Computed values

1. MoGe (No. 198): PBEsol mean density of states in a window of roughly ±0.2 eV centred on EF 0.730 states/eV per atom
2. GaAl (Aem2), (100) surface, 18.3 Å film: r2SCAN+D3(BJ) (remark: doubtful) mean density of states in a window of roughly ±0.2 eV centred on EF 0.166 states/eV per atom
3. Na (P63/mmc), (0001) surface, 9.3 Å film: RPBE mean density of states in a window of roughly ±0.2 eV centred on EF 0.495 states/eV per atom
4. Al2NiNb (No. 119), (100) slab, 9.4 Å thick layer: PBEsol mean density of states in a window of roughly ±0.2 eV centred on EF 0.801 states/eV per atom
5. Sc2BC2, thin (110)-oriented layer, approx. thickness 9 Å, Ga instead of the outermost Sc: vdW-DF-C09 mean density of states in a window of roughly ±0.2 eV centred on EF 0.347 states/eV per atom
6. Tl (P63/mmc), (0001) surface, 11.1 Å film: PBEsol mean density of states in a window of roughly ±0.2 eV centred on EF 0.468 states/eV per atom
7. AlBP2 (C2/m), (100) surface, 5.9 Å film: PBE+D3 mean density of states in a window of roughly ±0.2 eV centred on EF 0.221 states/eV per atom
8. Al4CuIr (No. 97), (100) slab, 12.1 Å thick layer: PBE mean density of states in a window of roughly ±0.2 eV centred on EF 0.393 states/eV per atom
9. ordered Hf0.5Ti0.5N (No. 164), (10-10) slab, 10.5 Å thick layer: PBEsol mean density of states in a window of roughly ±0.2 eV centred on EF 0.427 states/eV per atom
10. CoNiGeSi (Pmc21), (010) surface, 11.8 Å film: PBEsol mean density of states in a window of roughly ±0.2 eV centred on EF 0.381 states/eV per atom
11. CoMoTi (No. 46), (010) slab, 11.7 Å thick layer: RPBE mean density of states in a window of roughly ±0.2 eV centred on EF 1.186 states/eV per atom
12. Ce2TeI2 (No. 166): LDA (VWN) mean density of states in a window of roughly ±0.2 eV centred on EF 3.385 states/eV per atom, spin polarisation near the Fermi level 83.50 %, largest on-site spin moment 1.006 μ_B
13. 1T-VTe2 (P-3m1), sheet, 5 layers: LDA mean density of states in a window of roughly ±0.2 eV centred on EF 0.869 states/eV per atom, largest on-site spin moment 0.000 μ_B
14. B2 PdMg: LDA (VWN) mean density of states in a window of roughly ±0.2 eV centred on EF 0.460 states/eV per atom
15. NbTiO4, thin (100)-oriented layer, thickness ≈ 10 Å, indexed as {110} in the underlying tetragonal cell, Se substituted for the outermost O: PBE mean density of states in a window of roughly ±0.2 eV centred on EF 0.498 states/eV per atom, spin polarisation near the Fermi level 18.26 %, largest on-site spin moment 0.480 μ_B
16. NbTiCN (No. 156), (11-20) slab, 4.4 Å thick layer: PBEsol mean density of states in a window of roughly ±0.2 eV centred on EF 0.782 states/eV per atom
17. fcc aluminium, (111) slab, 4.7 Å thick layer: LDA (remark: doubtful) mean density of states in a window of roughly ±0.2 eV centred on EF 0.596 states/eV per atom
18. InNiPdSb (No. 31): r2SCAN mean density of states in a window of roughly ±0.2 eV centred on EF 0.333 states/eV per atom
19. B20 nickel monosilicide (No. 198), (001) slab, 8.9 Å thick layer: PBEsol mean density of states in a window of roughly ±0.2 eV centred on EF 0.331 states/eV per atom
20. NiCoFe2 (No. 123): PBE (remark: doubtful: the cell's symmetry or starting geometry may have kept it from a lower structure) mean density of states in a window of roughly ±0.2 eV centred on EF 1.164 states/eV per atom, spin polarisation near the Fermi level -75.31 %, largest on-site spin moment 2.704 μ_B
21. TiPdSi2 (Pmn21), (100) surface, 7.8 Å film: PW91 mean density of states in a window of roughly ±0.2 eV centred on EF 0.530 states/eV per atom
22. CdAg3 (No. 194), (0001) slab, 4.8 Å thick layer: WC mean density of states in a window of roughly ±0.2 eV centred on EF 0.355 states/eV per atom
23. Zr3CN2 (No. 71), (001) slab, 9.8 Å thick layer: PBEsol mean density of states in a window of roughly ±0.2 eV centred on EF 0.424 states/eV per atom
24. rock-salt zirconium(III) nitride, (001) slab, 9.2 Å thick layer: PBE mean density of states in a window of roughly ±0.2 eV centred on EF 0.451 states/eV per atom